Relaxed structures from a DFT study of SiH2Cl2 adsorbed on Si-terminated IrSi(011) (axes b < a < c) precovered with 2.5 CH2CHCH2 per nm²

They can include metastable forms and reference structures, such as a clean host or a free molecule. Learned potentials proposed many of the starting structures, and made any amorphous part.

A slab (C12Cl2H22Ir48Si49), relaxed in rev-vdW-DF2 with the first 48 atoms held:
133
Lattice="13.176 0 0 -5.5698 11.9409 0 0 0 25" pbc="T T F"
Si 6.923 2.416 6
Si -0.296 2.818 6
Si 2.237 5.401 6
Si 8.194 5.803 6
Si -2.449 8.386 6
Si 3.507 8.788 6
Si 6.04 11.371 6
Si -1.179 11.774 6
Ir 0.398 0.6 6.788
Ir 4.62 2.107 6.788
Ir 8.888 3.585 6.788
Ir -0.066 5.092 6.788
Ir 4.201 6.571 6.788
Ir 8.423 8.078 6.788
Ir -0.485 9.556 6.788
Ir 3.737 11.063 6.788
Ir 6.696 0.194 7.05
Ir 10.963 1.672 7.05
Ir 2.009 3.179 7.05
Ir 6.277 4.657 7.05
Ir -2.677 6.164 7.05
Ir 1.59 7.643 7.05
Ir 5.812 9.15 7.05
Ir -3.096 10.628 7.05
Si 2.703 0.961 7.837
Si 8.66 1.364 7.837
Si 11.193 3.947 7.837
Si 3.973 4.349 7.837
Si 6.506 6.932 7.837
Si -0.713 7.334 7.837
Si 1.82 9.917 7.837
Si 7.777 10.319 7.837
Si 12.434 0.724 8.916
Si 5.215 1.126 8.916
Si 7.747 3.709 8.916
Si 0.528 4.111 8.916
Si 3.061 6.694 8.916
Si 9.018 7.096 8.916
Si -1.625 9.68 8.916
Si 4.331 10.082 8.916
Ir 10.131 0.415 9.704
Ir 1.222 1.894 9.704
Ir 5.444 3.401 9.704
Ir 9.712 4.879 9.704
Ir 0.758 6.386 9.704
Ir 5.025 7.864 9.704
Ir -3.929 9.371 9.704
Ir 0.339 10.849 9.704
Ir 7.513 1.494 9.923
Ir -1.371 2.955 9.885
Ir 2.827 4.479 9.921
Ir 7.119 5.941 9.884
Ir -1.86 7.465 9.922
Ir 2.432 8.926 9.884
Ir 6.631 10.451 9.923
Ir -2.254 11.911 9.887
Si 3.495 2.264 10.699
Si 9.534 2.63 10.682
Si -1.195 5.252 10.698
Si 4.848 5.615 10.678
Si 7.298 8.236 10.699
Si 0.16 8.602 10.68
Si 2.609 11.222 10.699
Si -4.523 11.583 10.686
Si 0.097 2.011 11.902
Si 6.042 2.414 11.887
Si 8.591 4.997 11.906
Si 1.352 5.401 11.882
Si 3.903 7.98 11.903
Si -3.331 8.39 11.887
Si -0.784 10.967 11.909
Si 5.161 11.373 11.885
Ir 10.933 1.745 12.505
Ir 6.247 4.729 12.498
Ir 1.562 7.714 12.496
Ir -3.125 10.702 12.519
Ir 6.768 0.206 12.57
Ir 8.317 2.745 12.645
Ir 2.08 3.196 12.56
Ir 3.629 5.729 12.639
Ir -2.604 6.18 12.569
Ir -1.056 8.715 12.645
Ir 5.882 9.162 12.564
Ir 7.435 11.703 12.649
Ir 4.11 1.231 12.674
Ir -0.578 4.213 12.666
Ir 7.914 7.2 12.672
Ir 3.23 10.185 12.666
Si 4.377 3.518 13.55
Si -0.307 6.5 13.546
Si 9.063 0.53 13.551
Si 1.816 0.905 13.558
Si 10.308 3.879 13.559
Si 5.622 6.858 13.554
Si 8.172 9.483 13.55
Si 0.942 9.841 13.552
C 6.819 0.157 14.815
C 2.121 3.18 14.798
C -2.545 6.139 14.815
C 5.919 9.121 14.805
H 6.1 0.943 15.085
H 1.423 3.987 15.055
H 9.935 6.945 15.082
H 5.201 9.91 15.066
C 1.605 1.804 15.226
C 10.118 4.759 15.235
C 5.435 7.731 15.231
C 0.769 10.705 15.231
C 8.244 0.518 15.269
C 3.552 3.508 15.264
C -1.111 6.467 15.267
C 7.341 9.484 15.267
H 0.525 1.832 15.451
H 9.042 4.788 15.477
H 4.364 7.742 15.493
H -0.301 10.718 15.491
H 8.286 1.522 15.723
H 3.61 4.504 15.732
H 7.369 10.495 15.708
H -2.768 10.677 15.699
H -1.051 7.455 15.752
H 3.957 2.762 15.966
H -0.694 5.712 15.954
H 7.753 8.763 15.992
H 3.096 11.73 15.981
H 2.14 1.397 16.098
H 10.663 4.318 16.084
H 6.003 7.298 16.07
H 1.33 10.268 16.072
Si -2.932 10.698 17.177
H -4.248 11.205 17.633
Cl -2.708 8.772 17.876
Cl -1.475 11.908 17.995

A slab (C12Cl2H22Ir48Si49), relaxed in rev-vdW-DF2 with the first 48 atoms held:
133
Lattice="13.176 0 0 -5.5698 11.9409 0 0 0 25" pbc="T T F"
Si 6.923 2.416 6
Si -0.296 2.818 6
Si 2.237 5.401 6
Si 8.194 5.803 6
Si -2.449 8.386 6
Si 3.507 8.788 6
Si 6.04 11.371 6
Si -1.179 11.774 6
Ir 0.398 0.6 6.788
Ir 4.62 2.107 6.788
Ir 8.888 3.585 6.788
Ir -0.066 5.092 6.788
Ir 4.201 6.571 6.788
Ir 8.423 8.078 6.788
Ir -0.485 9.556 6.788
Ir 3.737 11.063 6.788
Ir 6.696 0.194 7.05
Ir 10.963 1.672 7.05
Ir 2.009 3.179 7.05
Ir 6.277 4.657 7.05
Ir -2.677 6.164 7.05
Ir 1.59 7.643 7.05
Ir 5.812 9.15 7.05
Ir -3.096 10.628 7.05
Si 2.703 0.961 7.837
Si 8.66 1.364 7.837
Si 11.193 3.947 7.837
Si 3.973 4.349 7.837
Si 6.506 6.932 7.837
Si -0.713 7.334 7.837
Si 1.82 9.917 7.837
Si 7.777 10.319 7.837
Si 12.434 0.724 8.916
Si 5.215 1.126 8.916
Si 7.747 3.709 8.916
Si 0.528 4.111 8.916
Si 3.061 6.694 8.916
Si 9.018 7.096 8.916
Si -1.625 9.68 8.916
Si 4.331 10.082 8.916
Ir 10.131 0.415 9.704
Ir 1.222 1.894 9.704
Ir 5.444 3.401 9.704
Ir 9.712 4.879 9.704
Ir 0.758 6.386 9.704
Ir 5.025 7.864 9.704
Ir -3.929 9.371 9.704
Ir 0.339 10.849 9.704
Ir 7.513 1.494 9.922
Ir -1.371 2.955 9.884
Ir 2.827 4.479 9.921
Ir 7.119 5.941 9.885
Ir -1.859 7.466 9.922
Ir 2.432 8.926 9.885
Ir 6.63 10.45 9.922
Ir -2.255 11.911 9.886
Si 3.494 2.265 10.699
Si 9.534 2.631 10.68
Si -1.194 5.251 10.696
Si 4.848 5.616 10.68
Si 7.298 8.236 10.701
Si 0.161 8.601 10.682
Si 2.61 11.221 10.699
Si -4.524 11.584 10.683
Si 0.1 2.008 11.904
Si 6.04 2.417 11.886
Si 8.59 4.997 11.906
Si 1.356 5.401 11.883
Si 3.902 7.981 11.904
Si -3.332 8.387 11.888
Si -0.785 10.967 11.906
Si 5.157 11.371 11.885
Ir 10.933 1.744 12.501
Ir 6.247 4.731 12.502
Ir 1.561 7.716 12.505
Ir -3.127 10.7 12.511
Ir 6.767 0.21 12.565
Ir 8.315 2.745 12.643
Ir 2.081 3.194 12.562
Ir 3.63 5.73 12.643
Ir -2.602 6.177 12.567
Ir -1.057 8.715 12.648
Ir 5.881 9.163 12.564
Ir 7.433 11.7 12.645
Ir 4.109 1.229 12.671
Ir -0.576 4.21 12.663
Ir 7.914 7.2 12.674
Ir 3.225 10.185 12.67
Si 9.063 0.531 13.548
Si 4.375 3.516 13.55
Si -0.305 6.495 13.54
Si 1.817 0.895 13.561
Si 10.309 3.875 13.556
Si 5.621 6.862 13.558
Si 8.173 9.486 13.554
Si 0.934 9.851 13.558
C 6.816 0.183 14.805
C 2.125 3.165 14.805
C -2.541 6.132 14.81
C 5.919 9.13 14.806
H 6.12 0.991 15.066
H 1.419 3.966 15.061
H -3.236 6.938 15.076
H 5.205 9.924 15.063
C 1.622 1.784 15.231
C 10.116 4.755 15.231
C 5.428 7.743 15.232
C 0.724 10.748 15.226
C 8.248 0.508 15.267
C 3.553 3.507 15.266
C -1.104 6.447 15.263
C 7.343 9.483 15.268
H -0.358 10.789 15.434
H 0.547 1.804 15.476
H 9.04 4.79 15.47
H 4.355 7.756 15.485
H 8.308 1.499 15.746
H 3.606 4.507 15.728
H -1.022 7.434 15.745
H 7.389 10.486 15.724
H -2.64 9.341 15.756
H -0.692 5.688 15.948
H 3.965 2.768 15.972
H 7.747 8.749 15.982
H 3.088 11.695 15.958
H 2.173 1.349 16.079
H 10.656 4.314 16.085
H 5.989 7.311 16.076
H 1.243 10.314 16.096
Si -2.492 9.324 17.235
H -1.085 9.209 17.689
Cl -3.544 7.728 18.005
Cl -3.268 11.079 17.979

A slab (C12Cl2H22Ir48Si49), relaxed in rev-vdW-DF2 with the first 48 atoms held:
133
Lattice="13.176 0 0 -5.5698 11.9409 0 0 0 25" pbc="T T F"
Si 6.923 2.416 6
Si -0.296 2.818 6
Si 2.237 5.401 6
Si 8.194 5.803 6
Si -2.449 8.386 6
Si 3.507 8.788 6
Si 6.04 11.371 6
Si -1.179 11.774 6
Ir 0.398 0.6 6.788
Ir 4.62 2.107 6.788
Ir 8.888 3.585 6.788
Ir -0.066 5.092 6.788
Ir 4.201 6.571 6.788
Ir 8.423 8.078 6.788
Ir -0.485 9.556 6.788
Ir 3.737 11.063 6.788
Ir 6.696 0.194 7.05
Ir 10.963 1.672 7.05
Ir 2.009 3.179 7.05
Ir 6.277 4.657 7.05
Ir -2.677 6.164 7.05
Ir 1.59 7.643 7.05
Ir 5.812 9.15 7.05
Ir -3.096 10.628 7.05
Si 2.703 0.961 7.837
Si 8.66 1.364 7.837
Si 11.193 3.947 7.837
Si 3.973 4.349 7.837
Si 6.506 6.932 7.837
Si -0.713 7.334 7.837
Si 1.82 9.917 7.837
Si 7.777 10.319 7.837
Si 12.434 0.724 8.916
Si 5.215 1.126 8.916
Si 7.747 3.709 8.916
Si 0.528 4.111 8.916
Si 3.061 6.694 8.916
Si 9.018 7.096 8.916
Si -1.625 9.68 8.916
Si 4.331 10.082 8.916
Ir 10.131 0.415 9.704
Ir 1.222 1.894 9.704
Ir 5.444 3.401 9.704
Ir 9.712 4.879 9.704
Ir 0.758 6.386 9.704
Ir 5.025 7.864 9.704
Ir -3.929 9.371 9.704
Ir 0.339 10.849 9.704
Ir 7.513 1.495 9.923
Ir -1.371 2.955 9.885
Ir 2.827 4.479 9.921
Ir 7.119 5.941 9.885
Ir -1.86 7.465 9.922
Ir 2.432 8.926 9.884
Ir 6.63 10.45 9.922
Ir -2.254 11.911 9.886
Si 3.495 2.264 10.701
Si 9.534 2.631 10.681
Si -1.194 5.251 10.699
Si 4.848 5.615 10.679
Si 7.298 8.236 10.7
Si 0.16 8.601 10.678
Si 2.61 11.222 10.696
Si -4.524 11.585 10.683
Si 0.098 2.01 11.904
Si 6.04 2.415 11.887
Si 8.589 4.997 11.906
Si 1.352 5.399 11.884
Si 3.903 7.979 11.903
Si -3.333 8.389 11.888
Si -0.785 10.968 11.907
Si 5.161 11.373 11.884
Ir 10.933 1.746 12.503
Ir 6.246 4.729 12.502
Ir 1.561 7.712 12.497
Ir -3.127 10.702 12.508
Ir 6.769 0.207 12.566
Ir 8.316 2.745 12.644
Ir 2.078 3.194 12.562
Ir 3.629 5.728 12.64
Ir -2.606 6.18 12.568
Ir -1.056 8.715 12.643
Ir 5.882 9.162 12.563
Ir 7.434 11.701 12.647
Ir 4.109 1.23 12.676
Ir -0.578 4.215 12.67
Ir 7.913 7.2 12.672
Ir 3.231 10.185 12.664
Si 9.065 0.53 13.548
Si 0.946 9.841 13.544
Si 1.818 0.895 13.563
Si 4.374 3.517 13.552
Si 10.307 3.879 13.558
Si -0.31 6.501 13.55
Si 5.621 6.86 13.555
Si 8.174 9.486 13.554
C 6.82 0.164 14.807
C 2.114 3.173 14.802
C -2.557 6.143 14.812
C 5.918 9.125 14.805
H 6.11 0.959 15.074
H 1.411 3.978 15.056
H 9.911 6.941 15.074
H 5.205 9.919 15.063
C 1.601 1.796 15.227
C 10.12 4.758 15.234
C 5.424 7.738 15.229
C 0.755 10.717 15.219
C 8.247 0.509 15.267
C 3.542 3.513 15.266
C -1.128 6.489 15.268
C 7.341 9.476 15.268
H 0.52 1.822 15.446
H -0.327 10.724 15.429
H 9.046 4.778 15.485
H 4.35 7.753 15.478
H 8.297 1.507 15.732
H 3.595 4.514 15.725
H -1.08 7.489 15.731
H 7.389 10.478 15.725
H 3.95 2.776 15.976
H -0.711 5.751 15.972
H 7.754 8.744 15.98
H 3.095 11.71 15.968
H 2.124 1.372 16.098
H 10.676 4.321 16.079
H 5.981 7.305 16.075
H 1.291 10.277 16.076
Cl -2.725 10.073 16.781
H 4.411 0.561 16.963
Si -1.656 11.447 17.878
H -0.572 10.74 18.599
Cl 2.672 0.396 19.254
